Computed values

Within DFT (r2SCAN), HfY on amorphous ZrO2 (remark: a learned potential made the glass) is found to have a workfunction of the detached gate metal of 3.159 eV and an ideal work of separation with unrelaxed surfaces of 4.395 J m-2.
a largely disordered CaCu/HfO<sub>2</sub> stack, with 2 interfacial O atoms per nm² was studied in DFT (r2SCAN) (remark: a learned potential made the glass), where its workfunction of the detached gate metal equals 2.898 eV and its ideal work of separation with unrelaxed surfaces equals 2.912 J m-2.